{"formula": "interstitial H in amorphous In-Ga-Mg oxide (In:Ga:Mg = 1:1:1)", "case": "Fermi level at the conduction band minimum, against ½H2", "xc": "HSE06 (relaxed in HSE06)", "remark": "a learned potential made the glass; not checked against measurements; some of its traps are shallow in r2SCAN, and may ionise in a larger cell", "site-to-site standard deviation of the formation energy in charge state -1 [eV]": 0.41}
{"formula": "interstitial H in amorphous In-Ge oxide (In:Ge = 5:1)", "case": "Fermi level at the conduction band minimum, against ½H2", "xc": "HISS", "remark": "a learned potential made the glass; not checked against measurements", "site-to-site standard deviation of the formation energy in charge state +1 [eV]": 0.35, "standard deviation σ of the site-resolved formation energies at charge -1 (hydridic H only at charge -1) [eV]": 0.29}
{"formula": "H interstitial in an amorphous Sn-Zn mixed oxide (Sn:Zn = 1:1 by moles of metal)", "case": "Fermi level at the conduction band minimum, against ½H2", "xc": "DD-PBE0", "remark": "a learned potential made the glass; not checked against measurements; some of its traps are shallow in r2SCAN, and may ionise in a larger cell", "site-to-site standard deviation of the formation energy in charge state -1 [eV]": 0.47}